Calculated properties

We ran r2SCAN meta-GGA on Al4As2S3 (Pca21) and found that its bulk modulus K is 45 GPa. We ran HSE06 hybrid DFT on LiZnInAsP (Pmm2) and found that its assured hole complexity factor calculated with the HSE06 hybrid functional is 2.1, its assured hole DOS mass mdh calculated with the HSE06 hybrid functional is 0.40 mₑ, its electron Fermi-surface complexity factor calculated with the HSE06 hybrid functional is 0.9, its effective mass m* of electrons along the axis of smallest mass from the HSE06 hybrid functional is 0.09 mₑ, its largest principal electron effective mass (HSE06) is 0.12 mₑ and its HSE06 minimum direct CB1–CB2 splitting near the CBM is 0.60 eV. When the (211) face of ZnGaAlO4 (Imma) is calculated with r2SCAN meta-GGA (remark: may be polar), the surface energy is 1.73 J/m^2. We ran r²SCAN+rVV10 on CaZnNI (Pbca) and found that its D_calc is 4.19 g/cm3, its energy relative to the most stable decomposition products is 95 meV per atom and its cohesive energy (E_coh) is 3.51 eV/atom. When BaCu2O4 (I41/a) is calculated with r2SCAN meta-GGA, the modulus of elasticity in shear is 32 GPa and the modulus of elasticity is 87 GPa. When Ga19P7Se13 (Cm) is calculated with r²SCAN+rVV10, the cell volume per atom is 23.0 Å³/atom. We ran r2SCAN meta-GGA on LiCaAg2SnBi (P-4m2) and found that its cell volume per atom is 25.2 Å³/atom. When Ga3N2O2F11 (P21/c) (element: N) is calculated with the Bethe-Salpeter equation for an X-ray absorption spectrum (on r²SCAN's bands), the σ_abs at the first N K-edge XAS peak (BSE) is 16.89 Mb. When K4In4Ge12Si7 (P-43n) (temperature: 300) is calculated with Boltzmann equation in PET-MAD, on a structure that the potential relaxed and DFT didn't, the direction-averaged lattice thermal conductivity at 300 K from the phonon BTE with a machine-learning interatomic potential is 1.65 W m⁻¹ K⁻¹, the lattice thermal conductivity along the most conductive direction at 300 K from the Boltzmann transport equation with a machine-learned potential is 1.65 W m⁻¹ K⁻¹, the lowest directional lattice thermal conductivity at 300 K from the Boltzmann transport equation with a machine-learning interatomic potential is 1.65 W m⁻¹ K⁻¹, the ratio of maximum to minimum directional lattice thermal conductivity at 300 K from the Boltzmann transport equation with a machine learning interatomic potential is 1.00, the MLIP-BTE average κ_lat at 300 K with no isotope scattering is 1.67 W m⁻¹ K⁻¹ and the mean frequency-normalised phonon linewidth at 300 K from MLIP-based Boltzmann transport is 3.56 %. We ran r2SCAN meta-GGA on LiLuMo3O8 (P63mc) and found that its modulus of elasticity in shear is 76 GPa and its modulus of elasticity is 197 GPa. We ran phonons alone in r²SCAN, at 300 K on Sc2TiB5 (Cmcm) (spin-orbit: if heavy) and found that its ρph(300 K) from r2SCAN with any SOC correction is 14.10 μΩ cm and its electron MFP at 300 K (r²SCAN, incl. SOC correction if any) is 10.5 nm. When NbO2 (I4/mmm) is calculated with r²SCAN+rVV10, the total magnetic moment per atom is 0.00 μB/atom. We ran HSE06 hybrid DFT on ReOs2GaGe4 (P-4n2) and found that its calculated band-gap energy is 1.50 eV. We ran r2SCAN meta-GGA on Ta2Nb2V7Ge (P3m1) and found that its bulk modulus K is 199 GPa. We ran r²SCAN+rVV10 on the (010) face of B6O7N5H11 (P-1) and found that its surface energy is 0.15 J/m^2. We ran the Boltzmann equation for a metal (on r²SCAN's electron-phonon coupling, with PBEsol's spin-orbit correction) on Hf2AlN MAX phase (spin-orbit: if heavy) and found that its phonon contribution to the electrical resistivity at 300 K is 20.13 μΩ cm, its lowest principal value of ρe-ph at 300 K from r2SCAN with any correction for spin-orbit interaction is 17.81 μΩ cm, its ratio of worst-direction to best-direction resistivity in r2SCAN, after any SOC correction is 1.53, its electron MFP at 300 K (r²SCAN, incl. SOC correction if any) is 8.3 nm, its τ_Drude (300 K, r2SCAN, SOC-corrected where applicable) is 13.4 fs and its ρ(300 K) for 8 nm × 8 nm wire (r2SCAN, SOC-corrected where applicable) is 32.0 μΩ cm.